We ran hybrid DFT (HSE06) on MgCd₃Zn₂S₆ in Cm and found that its formation energy per atom is -0.93 eV per atom. We ran DFT (PBEsol) on TeO₂ in Ima2 (+4.5% shear strain between [001] and [100]) and found that its harmonic mean of the directional hole effective masses is 1.415 m_0, its E(ε) − E(0) is 1.369 meV per atom and its shear stress is 0.593 GPa. When C₁₀H₆N₂O₂ in P1̄ is calculated with r²SCANh, the calculated bandgap energy is 2.62 eV. When zinc-blende HgSe (on the lattice of CdSe) is calculated with DFT (PBEsol), the nearest-neighbor distance averaged over all atoms is 2.637 Å and the avg. NN distance at the Hg site (4 neighbors) is 2.637 Å. We ran DFT (r2SCAN) on LaRu₁₂B₆ in R3̄m and found that its elastic stiffness constant C33 is 402.9 GPa, its elastic stiffness constant C44 is 111.1 GPa, its Poisson's ratio (Hill) is 0.316, its polycrystalline longitudinal sound velocity is 6.391 km/s, its speed of sound (shear waves, polycrystal) is 3.313 km/s and its Debye temperature (elastic) is 475.9 K. When PtAuO₂ in P2/m is calculated with r²SCAN+rVV10, the electronic DOS in a window of about ±0.2 eV centered on the Fermi energy is 0.349 states/eV per atom. When RbCdBiBr₆ in P312 is calculated with PET-OMAD-S (machine-learned potential) (remark: without LO-TO splitting), the maximum zone-center phonon frequency (no LO-TO splitting) is 159 cm-1. We ran r²SCAN+D3(BJ) on TiVSn2S8 in P2/m (+1% biaxial strain in the (001) plane) and found that its electronic DOS in a window of about ±0.4 eV centered on the Fermi energy is 0.273 states/eV per atom, its spin polarization near the Fermi level is 59.29 %, its largest local magnetic moment (spin contribution) is 1.136 μB, its E(ε) − E(0) is 1.010 meV per atom and its average in-plane stress (σxx + σyy)/2 (tensile > 0) is 0.874 GPa.